DFT results

## FePt$_4$ in No. 87
PBEsol results
elastic constant C$_{13}$: 224.5 GPa
elastic constant C$_{33}$: 327.2 GPa
elastic constant C$_{44}$: 119.8 GPa
largest atomic spin magnetic moment: 3.100 μ_B
ν$_{VRH}$: 0.350
longitudinal acoustic velocity (polycrystalline average): 4.422 km/s

## InGeO3 in P-31m
rVV10 results
elastic constant C$_{13}$: 59.93 GPa
elastic constant C$_{33}$: 125.4 GPa
elastic constant C$_{44}$: 24.82 GPa
ν$_{VRH}$: 0.325
longitudinal acoustic velocity (polycrystalline average): 5.380 km/s
speed of sound (shear waves, polycrystal): 2.738 km/s